Calculations on SiHCl3 adsorbed on fluorinated bixbyite In2O3(111), with 3.4 bridging F per nm² (coverage 0.56 per nm², reacted: split into SiCl3 (on O) and H (on F and O), 1 Si-H bond opened) with RPBE-D3//r2SCAN+rVV10 (remark: not checked against measurements; electrons probably enter the slab's conduction band, so it's sensitive to the cell and method; other products may be lower) yield a reactive adsorption energy from the gas (negative if exothermic) of -1.67 eV. Calculations on SiH(NMe2)3 adsorbed on fluorinated rutile SnO2(110), with 4.7 terminal F and 4.7 bridging F per nm² (coverage 0.78 per nm², reacted: its Si on 1 F, rearranged, and in the adsorbate 1 Si-H bond opened and 1 N-H bond formed) with r2SCAN+rVV10 (remark: not checked against measurements; electrons probably enter the slab's conduction band, so it's sensitive to the cell and method; depends on the slab's thickness; other products may be lower) yield a reactive adsorption energy from the gas (negative if exothermic) of -3.32 eV. With r2SCAN+rVV10, we obtain for Hf(NMe2)4 adsorbed on bare rutile GeO2(110) (coverage 0.93 per nm², reacted: split into HfC6H18N3 (on Ge and O) and C2H6N (on Ge), 1 Hf-N bond opened) (remark: not checked against measurements; depends on the slab's thickness; other products may be lower) a reactive adsorption energy from the gas (negative if exothermic) of -4.62 eV. With rev-vdW-DF2, we obtain for H2O2 adsorbed on bare Ta(110) (coverage 0.81 per nm², reacted: split into 2 × OH (on Ta), 1 O-O bond opened) (remark: the same calculation in r2SCAN+rVV10 missed its lab check) a reactive adsorption energy from the gas (negative if exothermic) of -7.50 eV.